hybrid DFT (HSE06) predicts that a N antisite on the Si site in beta-Si3N4 [P6_3/m] (charge -2, spin 1/2, about C1 symmetry, nucleus: N with 1 N at 1.43 Å and 2 Si at 1.73 to 1.78 Å, 1.43 Å from the atom with the most spin) has a ¹⁴N isotropic hyperfine coupling constant of -3.50 MHz, an axial part b of the ¹⁴N hyperfine interaction (A∥ = a_iso + 2b) of 3.75 MHz, an e²Qq/h (¹⁴N) of 4.17 MHz, an asymmetry parameter η of 0.89, a spin density integrated over the atom's Voronoi cell of 0.065 electrons and a spin-up minus spin-down s occupation in the atom's PAW sphere of -0.001 electrons.
r²SCAN on HSE06 geometries predicts that a vacancy of O next to a vacancy of Si in Si2N2O [Cmc21] (charge 0, spin 1, about C1 symmetry, nucleus: N with 2 Si at 1.65 to 1.66 Å, 3.04 Å from the atom with the most spin) (remark: the ground state is unsure; in a test radical the isotropic part was over 25% off the all-electron value) has a ¹⁴N isotropic hyperfine coupling constant of 30.9 MHz and an axial part b of the ¹⁴N hyperfine interaction (A∥ = a_iso + 2b) of 5.48 MHz.
r²SCAN on HSE06 geometries predicts that the Al-N pair (Al_Ga–N_i) in GaN (charge 0, spin 1/2, about C1 symmetry, nucleus: N with 1 N at 1.36 Å, 1 Al at 1.85 Å and 1 Ga at 1.86 Å, part of the defect and with the most spin) (remark: in a test radical the isotropic part was over 25% off the all-electron value) has a ¹⁴N isotropic hyperfine coupling constant of 38.4 MHz and an axial part b of the ¹⁴N hyperfine interaction (A∥ = a_iso + 2b) of 30.0 MHz.
DD-PBE0 on HSE06 geometries predicts that a N-site vacancy in AlN (charge +2, spin 1/2, about C3v symmetry, nucleus: N with 4 Al at 1.83 to 1.92 Å, 1.83 Å from the atom with the most spin, mean of 6 alike) has a ¹⁴N isotropic hyperfine coupling constant of 3.43 MHz, an axial part b of the ¹⁴N hyperfine interaction (A∥ = a_iso + 2b) of 1.01 MHz, an e²Qq/h (¹⁴N) of 0.42 MHz and a spin density integrated over the atom's Voronoi cell of 0.019 electrons.